Computed values

Within rev-vdW-DF2, the surface reaction H2O* + Cl* ⟶ HCl* + OH* on the Ir(111) slab is found to have an oxygen-hydrogen distance in the activated complex (bond being broken) of 3.53 angstrom, a H-Cl separation at the saddle point for the nascent bond of 1.31 angstrom, a rigid-slab imaginary frequency at the first-order saddle point, given as a positive number of 182 cm-1, a Bader charge on the adsorbate in the transition state (net) of -0.29 e and a ZPE difference between transition state and initial state of -0.13 eV.
the reaction CH2CCHC(CH2)OH* → CH2CCHC(CH2)O* + H* on Mo(111) was studied in rev-vdW-DF2, where its oxygen-hydrogen distance in the activated complex (bond being broken) equals 1.25 angstrom, its rigid-slab imaginary frequency at the first-order saddle point, given as a positive number equals 1294 cm-1, its Bader charge on the adsorbate in the transition state (net) equals -1.59 e and its ZPE difference between transition state and initial state equals -0.17 eV.